Simulation summary

compound; space group; theory; ΔHf [eV per atom]
Sr2RhZn3Sn4; P-4m2; r²SCAN; -0.42